With HSE, we obtain for a Co<sub>Ga</sub> center in hexagonal gallium nitride (charge +1, spin 5/2, about C3v symmetry, nucleus: Ga with 4 N at 1.93 to 1.99 Å, 3.19 Å from the atom with the most spin, mean of 3 alike) a ⁶⁹Ga nuclear quadrupole coupling eQV_zz/h of 14.9 MHz, a η<sub>EFG</sub> of 0.25, a local spin population from Voronoi analysis of 0.010 electrons, a l = 0 projected spin population in the atom's PAW sphere of -0.001 electrons, a p-projected spin magnetization within the atom's PAW sphere of 0.007 electrons and a d contribution to the site's PAW-sphere spin magnetisation of 0.006 electrons.